First-principles data

PET-OMat-S (machine-learned potential) gives OsSbS [P21/c] a mean atomic volume of 19.0 Å^3/atom.